DFT results

compound, system, functional, remark, initial-state O 1s binding-energy shift (relative to its element's mean in the defect-free film) [eV], initial-state O 1s binding-energy shift (relative to the same atom without the defect) [eV]
InGaZnO4 (amorphous), "O atom (bonded to 2 Ga and 1 Zn; 3.47 Å from the defect) at interstitial H (charge -1; as H on metal; nearest metals Zn at 1.7 Å, Ga at 1.7 Å, Ga at 3.1 Å, In at 3.4 Å and In at 3.4 Å)", r2SCAN, "not checked against measurements; a learned potential made the glass; usually not the lowest form at this charge; includes a lasting rearrangement of the glass; without the cell's charged background, about 0.2 eV higher per unit of positive charge; with the core hole its sign may differ", 0.28, -0.07